Q: What does DFT-PBEsol give for Hf4SbAs2P (space group P-6m2)?
A: The elastic stiffness c33 is 212.6 GPa, the elastic stiffness c44 is 125.1 GPa, the ν (Hill average) is 0.279, the polycrystalline P-wave velocity is 4.592 km/s, the transverse acoustic velocity vT in polycrystalline form is 2.543 km/s and the elastic Debye temperature θD is 311.9 K.

Task: estimate the DFT-PBEsol result for Ti5Pd (space group P4/mmm).
Answer: elastic stiffness c33 157.4 GPa, elastic stiffness c44 72.35 GPa, ν (Hill average) 0.341, polycrystalline P-wave velocity 5.703 km/s, transverse acoustic velocity vT in polycrystalline form 2.803 km/s and elastic Debye temperature θD 370.7 K

Q: What does DFT-PBEsol give for Mg5In2Ga (space group I4/mmm)?
A: The elastic stiffness c33 is 68.35 GPa, the elastic stiffness c44 is 18.36 GPa, the ν (Hill average) is 0.295, the polycrystalline P-wave velocity is 4.214 km/s, the transverse acoustic velocity vT in polycrystalline form is 2.273 km/s and the elastic Debye temperature θD is 272.4 K.

Q: What does DFT-PBEsol give for LaZnSi (space group I-4m2)?
A: The elastic stiffness c33 is 181.7 GPa, the elastic stiffness c44 is 61.70 GPa, the ν (Hill average) is 0.212, the polycrystalline P-wave velocity is 5.202 km/s, the transverse acoustic velocity vT in polycrystalline form is 3.145 km/s and the elastic Debye temperature θD is 371.9 K.

Q: What does vdW-DF2 give for Sn2GeBr6 (space group P-31m)?
A: The elastic stiffness c33 is 18.13 GPa, the elastic stiffness c44 is 5.99 GPa, the maximum zone-centre phonon frequency ω_max of the modelled cell is 145.2 cm⁻¹ and the ν (Hill average) is 0.302.

Q: What does DFT-r2SCAN give for YSc2InC (space group P4/mmm)?
A: The elastic stiffness c33 is 214.4 GPa, the elastic stiffness c44 is 72.10 GPa, the ν (Hill average) is 0.172, the polycrystalline P-wave velocity is 6.390 km/s, the transverse acoustic velocity vT in polycrystalline form is 4.020 km/s and the elastic Debye temperature θD is 481.7 K.

Task: estimate the DFT-PBEsol result for NbRh2Al3 (space group P4/mmm).
Answer: elastic stiffness c33 249.9 GPa, elastic stiffness c44 124.5 GPa, ν (Hill average) 0.285, polycrystalline P-wave velocity 6.474 km/s, transverse acoustic velocity vT in polycrystalline form 3.548 km/s and elastic Debye temperature θD 486.2 K

Q: What does DFT-PBEsol give for Ta3Ru4Al (space group R-3m)?
A: The elastic stiffness c33 is 403.3 GPa, the elastic stiffness c44 is 46.77 GPa, the ν (Hill average) is 0.400, the polycrystalline P-wave velocity is 5.015 km/s, the transverse acoustic velocity vT in polycrystalline form is 2.046 km/s and the elastic Debye temperature θD is 280.2 K.